## O vacancy with added NH near the interface of amorphous Al2O3 on bixbyite In2O3(001), 0.0 Å into the bixbyite In2O3 from interface 1
HSE06 results
remark: one site in one model; a metastable level; the glass itself may hold the carrier; this method missed its lab check
E(+2/+1) − E$_V$ in bixbyite In$_2$O$_3$: 0.89 eV
E(+1/0) − E$_V$ in bixbyite In$_2$O$_3$: 0.68 eV